According to r2SCAN, In on Hf's site next to S on O's site in monoclinic HfO2 (space group P21/c) (in its lowest form at each charge) (remark: not checked against measurements) has an ε(+/-) − E$_v$ of 1.39 eV, a dε(+1/-1)/dP, referenced to the VBM of -1 meV/GPa and a pressure derivative of the (+1/-1) level depth below the conduction-band minimum of 7 meV/GPa.